InCoO3 (Cmcm); HSE06; calculated direct gap E_g^dir 2.36 eV
InMnYO5 (C2/m); r2SCAN+U; calculated direct gap E_g^dir 1.76 eV
SnZnCaN2 (Pnma); r2SCAN; calculated direct gap E_g^dir 0.57 eV
Zn2Al2PN5 (Pmmn); r2SCAN+rVV10; calculated direct gap E_g^dir 2.57 eV
Li4ZrO5 (C2/m); HSE06; calculated direct gap E_g^dir 4.89 eV
CsZr3F13 (R-3m); HSE06; calculated direct gap E_g^dir 8.02 eV
Tl2S (thallous sulfide) (P63/mmc); HSE06; calculated direct gap E_g^dir 1.12 eV; vs lab value: Tl2S (R-3): band gap 1.2 eV
In2Se3 (P-3m1); HSE06; calculated direct gap E_g^dir 1.16 eV; calculated electronic band gap E_g with SOC included 0.60 eV; vs lab value: In2Se3 (phase not stated): smallest direct gap 1.42 eV (direct), band gap 1.25 eV (298 K)